Computed values

1. Ba3SrTa2O9 (space group P63/m), start: HSE06: GW (G0W0@HSE06) calculated electronic band gap 6.77 eV
2. orthorhombic titanium(III) oxybromide (space group Pmmn, orthorhombic): HSE06+D3 heat of formation -2.38 eV atom⁻¹
3. tetragonal LaCs3I4Br2 (space group P4_2/m, tetragonal): r2SCAN+rVV10 (remark: without LO-TO splitting) highest-frequency Γ mode without LO–TO splitting 159 1/cm
4. monoclinic SnLa2S4 (space group Cc, monoclinic): DFT-r2SCAN electronic part of the relative permittivity (εel) 8.43